Calculated properties

Formula & Symmetry & System & Functional & Remark & Result \\
\hline
Mn1 Ti1 V2 & Immm, #71 & (100) facet, slab thickness = 8.8 Å & WC & doubtful: it includes the strain energy of another functional's geometry & surface formation energy 2.9 J m-2 \\
O4 Pt1 Sn1 & Cmmm, #65 & (010) facet, slab thickness = 6.6 Å & DFT (PBEsol) & - & surface formation energy 1.0 J m-2 \\
Ag1 Cr1 Te2 & R-3m, #166 & (10-10) facet, slab thickness = 4.5 Å & DFT (PBEsol) & - & DOS within ~0.2 eV of EF 0.438 states/eV per atom; near-EF spin polarization 85.85 %; highest spin moment of any atom 3.868 μB \\
Mg3ZnO4 & Cm & Li substituting for Mg (site 1 of 3), 1 in 12 & hybrid DFT (HSE06) & doubtful: it includes the strain energy of another functional's geometry & substitutional energy 4.5 eV \\
Ge4Si9C & Cm & - & DFT (r2SCAN) & - & DOS within ~0.4 eV of EF 0.050 states/eV per atom; arithmetic mean of the Voigt and Reuss shear moduli 69.88 GPa; Young's modulus E in the Hill approximation 168.3 GPa; ν (Hill average) 0.204; Vickers hardness predicted by an empirical model 10.55 GPa; longitudinal wave speed cL in a polycrystal 7.380 km s⁻¹ \\
Al1 C2 Hf4 Sb1 & P-6m2, #187 & arsenic replacing antimony (As_Sb), substituted fraction x = 1/4 & DFT (r2SCAN) & - & substitutional energy -0.7 eV \\
Al1 N1 O2 Zn2 & Cmc21, #36 & (100) facet, slab thickness = 9.5 Å & DFT (r2SCAN) & - & CBM depth below vacuum 3.3 eV \\
Ag2 Si1 Sn1 Te4 & Fmm2, #42 & neutral silver self-interstitial (Ag_i), 32-atom supercell, referenced to the pure elements & r2SCAN+rVV10+SOC & doubtful: it includes the strain energy of another functional's geometry & E_f 1.0 eV \\
Ca1 Ga1 Ge1 Rh3 & P-6m2, #187 & neutral gallium-on-germanium antisite defect (Ga_Ge), 36-atom host supercell & BLYP & - & DOS within ~0.4 eV of EF 0.478 states/eV per atom \\
HfW2TiO8 & Imm2 & - & DFT (PBEsol) & - & ΔEf -2.5 eV/atom \\
Ag1 In4 La5 & P4/mmm, #123 & (110) facet, slab thickness = 10.4 Å & r2SCAN+SOC & doubtful: it includes the strain energy of another functional's geometry & surface formation energy 0.8 J m-2 \\
orthorhombic CuGeO3 & Pmma, #51 & antimony replacing germanium (Sb_Ge), doped with 12.5% antimony & r2SCAN+rVV10 & not the ground state & net spin magnetisation per cell 7.001 μB; highest spin moment of any atom 0.707 μB \\
Sc2 Si1 Zn3 & Fmmm, #69 & neutral zinc monovacancy (V_Zn) (site 2 of 2), 36-atom supercell, referenced to the pure elements & DFT (r2SCAN) & - & E_f 1.4 eV \\
ScBi3S6 & P21/m & - & hybrid DFT (HSE06) & - & calculated min. direct gap 1.846 eV; harmonic mean of the directional hole effective masses 0.991 m0 \\
Au5 Ga2 Zn2 & C2/m, #12 & (001) facet, slab thickness = 10.5 Å & hybrid DFT (HSE06) & - & calculated E_gap 0.0 eV \\
H1 Mg1 P1 Ra1 & P3m1, #156 & - & hybrid DFT (HSE06) & - & calculated E_gap 2.7 eV \\